PBEsol run on ordered Ga1.5Al0.5NP (space group P3m1), lattice parameters set to Ga3AlN2As2 values finished: lowest zone-centre optic mode frequency (negative when imaginary) = 67.63 cm-1
SevenNet-l3i5 (machine-learned potential) run on Hg2Rh3Sb (space group P-3m1) finished: cell volume per atom = 17 Å^3/atom
MACE-MPA-0+D3(BJ) (machine-learned potential) run on Al2HfPbSe6 (space group R-3) finished: elastic constant C44 = 15.51 GPa, highest phonon frequency at q = 0 for the cell used in the calculation = 275.2 cm-1, isotropic Poisson ratio (VRH) = 0.276, polycrystalline longitudinal sound velocity = 3.513 km/s, vt (polycrystal) = 1.953 km/s, Debye temperature from elastic wave velocities = 218.0 K
BEEF-vdW run on AlN7Sc5Y (space group R3m) (remark: doubtful: it includes the strain energy of another functional's geometry) finished: formation enthalpy = -1.7 eV per atom